At the r2SCAN with HSE06 band edges level, Ga on the S site in hexagonal Ga2S3 (6a site at (0.0, 0.35, 0.87)) (remark: further charges may be stable) shows a unpaired electrons (charge +3) of 0.00, a unpaired electrons (charge +2) of 1, a unpaired electrons (charge +1) of 0.00 and a unpaired electrons (charge -1) of 0.00.